First-principles data

Formula & System & Method & Remark & Quadrupole coupling eQVzz/h of ³³S [MHz] & Net spin on the atom (in its Voronoi cell) [electrons] \\
\hline
silicon & ($\mathrm{S_{Si}}$ + $\mathrm{Zn_{Si}}$) complex, charge +1, spin 1/2, about Cs symmetry, nucleus: S with 3 Si at 2.34 to 2.35 Å and 1 Zn at 2.59 Å, part of the defect, 4.03 Å from the atom with the most spin & PBEsol on HSE06 geometries & probably depends on the cell's size & 16.1 & 0.006 \\